DFT results

1. KTi2F6 in Fm-3m: r2SCAN+U computed band gap 0.74 eV